AlN, V_N–Sc_Al pair, charge +2, spin 1/2, about Cs symmetry, nucleus: Sc with 3 N at 2.01 to 2.06 Å, part of the defect and with the most spin; DD-PBE0 on HSE06 geometries (remark: transition-metal guests' couplings missed their lab check); a_iso(⁴⁵Sc): 191 MHz; anisotropic hyperfine constant b of ⁴⁵Sc (A∥ = a + 2b): 25.0 MHz